First-principles data

A C atom (in a molecule with no bond to the surface; bonded to H and 2 O) of intact adsorbed HCOOH on α-cristobalite SiO2(101) with 4.9 single silanols per nm² (coverage 0.61 per nm²) was studied in r2SCAN+rVV10, where its d_C-H equals 1.10 angstrom, its C-O bond length (min) equals 1.22 angstrom, its longest C–O bond length equals 1.30 angstrom and its height along the surface normal, measured from the adsorbate-free slab's topmost heavy atom equals 1.7 angstrom.
Within r2SCAN+rVV10, a C atom (in C8H13Pt; bonded to H, 2 C and Pt; one of 4 alike) of the adsorbed product of the step Pt(MeCp)Me3 → Pt(MeCp)Me2* + Me* on (2×2)-O_hcp/Ru(0001) at θ_O = 0.25 (coverage 0.99 per nm²) (remark: the product may have lower forms) is found to have a d_C-H of 1.08 angstrom, a shortest C–C bond length of 1.42 angstrom, a maximum C–C bond length of 1.43 angstrom, a d_C-Pt of 2.36 angstrom and a height along the surface normal, measured from the adsorbate-free slab's topmost heavy atom of 2.3 angstrom.
Within r2SCAN+rVV10, a C atom (in C8H10O2Ru; bonded to 2 H, C and Ru; one of 2 alike) of the adsorbed product of the step Ru(dmbd)(CO)3 → Ru(dmbd)(CO)2* + CO (dmbd = 2,3-dimethylbutadiene) on hydroxylated α-Al2O3(0001), with 15.3 bridging OH per nm² (coverage 0.73 per nm²) (remark: the product may have lower forms) is found to have a d_C-H of 1.09 angstrom, a bond length d(C-C) of 1.44 angstrom, a d_C-Ru of 2.24 angstrom and a height along the surface normal, measured from the adsorbate-free slab's topmost heavy atom of 2.8 angstrom.
A C atom (in C3H7Si; bonded to 2 H, C and Si) of reacted Si(nPr)Cl3 (split into C3H7Si (on Mo) and 3 × Cl (on Mo)) on clean (110) surface of molybdenum (coverage 0.89 per nm²) was studied in r2SCAN+rVV10 (remark: other products may be lower), where its d_C-H equals 1.10 angstrom, its bond length d(C-C) equals 1.53 angstrom, its d_C-Si equals 1.88 angstrom and its height along the surface normal, measured from the adsorbate-free slab's topmost heavy atom equals 3.7 angstrom.